Simulation summary

CrN2Ta (P4/mmm, no. 123) (+4.5% biaxial (001) strain at constant perpendicular cell length) was studied in optB86b-vdW, where its mean density of states in a window of roughly ±0.2 eV centred on EF equals 0.467 states/eV per atom, its ⟨vF⟩ equals 5.951 10⁵ m/s, its spin polarisation in the vicinity of the Fermi level equals 14.23 %, its largest single-site spin moment (m_max) equals 2.821 μ_B, its E(ε) − E(0) equals 73.23 meV atom⁻¹ and its mean in-plane stress (negative in compression) equals 22.70 GPa.